{"formula": "Cs2Bi2O5", "sg": "P1, no. 1", "xc": "DFT (PBEsol)", "mean electron effective mass [m_e]": 1.53}
{"formula": "NaAcPo2", "sg": "R-3m, no. 166", "xc": "HSEsol", "mean electron effective mass [m_e]": 0.40}